Computed values

compound; symmetry; theory; remark; magnetization M [Bohr magnetons per atom]
monoclinic Fe₁₀Pt₁₇Al₃; C2, no. 5; DFT (r2SCAN); -; 1.20
hexagonal BSe; P6₃/mmc, no. 194; HSE06+D3; -; 0.00
monoclinic AgMg₈Cd₇Te₁₆; Pm, no. 6; DFT (r2SCAN); -; 0.00
triclinic Sc₂SiO₅; P1̄, no. 2; hybrid DFT (HSE06); -; 0.00
orthorhombic Ag₃SbS₃; P2₁2₁2₁, no. 19; DFT (r2SCAN); -; 0.00
rhombohedral CaZr₃C₂N₂; R3̄m, no. 166; DFT (r2SCAN); -; 0.00
hexagonal Ta₃Au₄N₂; P6₃/mmc, no. 194; DFT (r2SCAN); -; 0.00
HfIrSi; Pnma; DFT (r2SCAN); -; 0.00
Ta3Re2Au2; I4/mmm; DFT (r2SCAN); -; 0.00
orthorhombic ScPtAl; Imma, no. 74; DFT (r2SCAN); -; 0.00
monoclinic Cs₁₂Ag₅Bi₆InBr₃₆; C2/m, no. 12; HSEsol; -; 0.00
tetragonal CaYNi₂Ga₂; P4mm, no. 99; DFT (PBEsol); -; 0.00
CuZr2N2S2; R3m; DFT (r2SCAN); -; 0.00
Sr3CaBi12; Im-3m; r²SCAN+rVV10; -; 0.00
LiSrOF; Pnma; DFT (r2SCAN); -; 0.00
orthorhombic NaLi₂Gd₂AlSi₂O₈F₄; Ibca, no. 73; hybrid DFT (HSE06); the magnetic order is undecided; 0.00
SrPd7; P63/mmc; DFT (r2SCAN); the magnetic order is undecided; 0.13
tetragonal Mn₇Ni₈Al₅; P4/mmm, no. 123; DFT (r2SCAN); -; 0.74
monoclinic LiB₂₀N₂₀; P2/m, no. 10; r²SCAN+D4; -; 0.00
trigonal Mg₂Zn₃Sb₄O₁₅; P3c1, no. 158; DFT (r2SCAN); -; 0.00
monoclinic CsCu₃Co₄Ge₂O₁₂; C2/m, no. 12; r²SCAN+U; -; 0.00
hexagonal Ru₃Pt; P6̄m2, no. 187; DFT (r2SCAN); -; 0.00
triclinic CuMg₂₃Mo₇ReN₃₂; P1, no. 1; r²SCANh; -; 0.00
orthorhombic Mn₂C; Pbcn, no. 60; DFT (r2SCAN); -; 1.78
trigonal Li₃Zr₂Ir₄Te₁₂; P3̄m1, no. 164; r²SCAN+D4; -; 0.00
monoclinic Nb₃WSe₈; Cm, no. 8; r²SCAN+rVV10; the magnetic order is undecided; 0.08
CsTa35Nb20Bi10; P4/m; DFT (r2SCAN); -; 0.00
Li2Mg2Si3Te3Se6; P1; DFT (r2SCAN); -; 0.00
orthorhombic HgAl₂GeAs₄; Pmn2₁, no. 31; r²SCAN+rVV10; -; 0.00
triclinic PdWO₄; P1̄, no. 2; r²SCAN+U; -; 0.00
Re4MnC3; P-6m2; DFT (r2SCAN); -; 0.00
rhombohedral LiMg₃AlTeSe₄; R3̄m, no. 166; r²SCAN+rVV10; -; 0.00